Calculated properties

transition-state theory on ωB97M-V//r2SCAN+rVV10 gives the reaction O-Co(C5H5)* + HCOOH → O-Co(O2CH)* + CpH (co-reactant's ligand exchange; following O-H* + CoCp2 → O-Co(C5H5)* + CpH; the grafted Co is bonded to one O and one OH of the surface) on α-cristobalite SiO2(101) with 4.9 single Si-OH groups per nm² (1.63 nm² cell) (remark: r2SCAN+rVV10 missed its lab check on barriers; a lower path may exist; a spin crossing wasn't calculated; its electronic state is in doubt; the reference surface isn't in its lowest form) a log10 of the reaction rate per free site in s⁻¹ from the gas at 1 Torr and 100 °C of 4.4, a log10 of the reaction rate per free site in s⁻¹ from the gas at 1 Torr and 200 °C of 3.7, a log10 of the reaction rate per free site in s⁻¹ from the gas at 1 Torr and 300 °C of 3.3, a log10 of the reaction rate per free site in s⁻¹ from the gas at 1 Torr and 400 °C of 3.1, a log10 k (s⁻¹) for barrier crossing from the adsorbed state, 100 °C of 5.8 and a log10 k (s⁻¹) for barrier crossing from the adsorbed state, 200 °C of 7.4.